DFT results

## CoAg [Cmmm]
PBEsol results
density of states at the Fermi level: 1.145 states/eV per atom
mean Fermi velocity: 3.105 10⁵ m/s
spin polarisation near the Fermi level: -74.27 %
largest spin moment on one atom: 1.734 μB

## Zn₂SbI [P6̄m2], external pressure of 0.5 GPa
WC results
density of states at the Fermi level: 0.325 states/eV per atom
mean Fermi velocity: 7.138 10⁵ m/s

## PbRuO3 [Pm-3m], at 5 GPa
PBE results
density of states at the Fermi level: 0.509 states/eV per atom
spin polarisation near the Fermi level: -9.94 %
largest spin moment on one atom: 1.112 μB

## Fe-Co-Ni compound Fe₂CoNi [P4/mmm], under uniaxial strain of -1.5% in the [100] direction
LDA results
density of states at the Fermi level: 1.307 states/eV per atom
mean Fermi velocity: 2.696 10⁵ m/s
spin polarisation near the Fermi level: -12.57 %
largest spin moment on one atom: 2.382 μB